At the DD-RSH-CAM level, the Ba(Zn) defect in cubic zinc selenide shows a distance from the Ba atom to its nearest neighbour, Se (charge +2) of 3.07 Å, a displacement of the Ba atom from the lattice site (charge +2) of 1.17 Å, a distance from the Ba atom to its nearest neighbour, Se (charge +1) of 2.93 Å, a displacement of the Ba atom from the lattice site (charge +1) of 1.06 Å, a distance from the Ba atom to its nearest neighbour, Se (charge 0) of 2.90 Å and a displacement of the Ba atom from the lattice site (charge 0) of 1.04 Å.